DFT results

Compound; Space group; Method; Elastic constant C44 [GPa]; Poisson's ratio (Hill average); Longitudinal speed of sound in a polycrystal [km/s]; Transverse speed of sound in a polycrystal [km/s]; Elastic Debye temperature [K]
GaIn2N5Sc2; R-3m, No. 166; PET-OMAD-S (machine-learned potential); 77.73; 0.297; 6.802; 3.656; 540.7